ordered La3CuSi0.5Ge0.5Se7 in #143 by r2SCAN -> lattice parameter a 10.78 Å, unit-cell parameter c 6.164 Å, volumetric mass density 5.803 g/cc, average nearest-neighbor distance ⟨dNN⟩ 2.503 Å, min. Ge–1NN distance 2.324 Å, longest Ge–neighbour distance in the first coordination sphere 2.372 Å
C2Cl4S2 in #14, at 3 GPa by r2SCAN+D3(BJ) -> lattice parameter a 6.162 Å, unit cell dimension b 5.606 Å, unit-cell parameter c 8.712 Å, volumetric mass density 2.563 g/cc, average nearest-neighbor distance ⟨dNN⟩ 1.782 Å, min. S–1NN distance 1.815 Å
HfZrGe2O8 in I-4m2 by r2SCAN -> lattice parameter a 6.692 Å, unit-cell parameter c 6.266 Å, volumetric mass density 6.426 g/cc, average nearest-neighbor distance ⟨dNN⟩ 1.806 Å, min. Ge–1NN distance 1.742 Å, longest Ge–neighbour distance in the first coordination sphere 1.743 Å
Sn2TeSe6 in #12 by r2SCAN+rVV10 -> lattice parameter a 16.66 Å, unit cell dimension b 3.867 Å, unit-cell parameter c 7.734 Å, volumetric mass density 5.741 g/cc, average nearest-neighbor distance ⟨dNN⟩ 2.724 Å, conventional unit cell angle β 103.1 °
ordered Sn0.1Ge0.3Si0.6 in #119, -1% axial strain in the [110] direction by r2SCAN -> lattice parameter a 3.955 Å, unit-cell parameter c 28.20 Å, volumetric mass density 3.804 g/cc, average nearest-neighbor distance ⟨dNN⟩ 2.407 Å, min. Sn–1NN distance 2.547 Å, longest Sn–neighbour distance in the first coordination sphere 2.547 Å
LaSc2F3At6 in #8 by r2SCAN+D3(BJ) -> lattice parameter a 7.056 Å, unit cell dimension b 12.24 Å, unit-cell parameter c 8.386 Å, volumetric mass density 7.384 g/cc, average nearest-neighbor distance ⟨dNN⟩ 2.699 Å, conventional unit cell angle β 106.3 °
Pb2MgSnSe4 in #10, +0.75% axial strain in the [010] direction by r2SCAN -> lattice parameter a 7.295 Å, unit cell dimension b 4.248 Å, unit-cell parameter c 7.344 Å, volumetric mass density 6.754 g/cc, average nearest-neighbor distance ⟨dNN⟩ 2.919 Å, min. Se–1NN distance 2.832 Å
dhcp Pd by r2SCAN -> lattice parameter a 2.754 Å, unit-cell parameter c 9.102 Å, volumetric mass density 11.82 g/cc, average nearest-neighbor distance ⟨dNN⟩ 2.754 Å, min. Pd–1NN distance 2.754 Å, longest Pd–neighbour distance in the first coordination sphere 2.776 Å; vs lab value: Pd (fcc, Fm-3m): density 11.97 g/cm³
Lu4SiGe3O14 in R-3m by r2SCAN -> lattice parameter a 6.888 Å, unit-cell parameter c 16.86 Å, volumetric mass density 8.411 g/cc, average nearest-neighbor distance ⟨dNN⟩ 1.925 Å, average bond length from Lu to its 2 closest atoms 2.109 Å
Ti6HfAl in #187 by r2SCAN -> lattice parameter a 5.910 Å, unit-cell parameter c 4.684 Å, volumetric mass density 5.776 g/cc, average nearest-neighbor distance ⟨dNN⟩ 2.893 Å
Pb2O3 in #14 by r2SCAN -> lattice parameter a 7.601 Å, unit cell dimension b 5.673 Å, unit-cell parameter c 7.877 Å, volumetric mass density 9.824 g/cc, average nearest-neighbor distance ⟨dNN⟩ 2.182 Å, conventional unit cell angle β 113.0 °; vs lab value: density 10.05 g/cm³ (monoclinic)
Li3PTeSe3 in #8, biaxially strained by +0.75% in the (100) plane by r2SCAN -> lattice parameter a 8.619 Å, unit cell dimension b 8.666 Å, unit-cell parameter c 6.782 Å, volumetric mass density 3.482 g/cc, average nearest-neighbor distance ⟨dNN⟩ 2.376 Å, min. Te–1NN distance 2.462 Å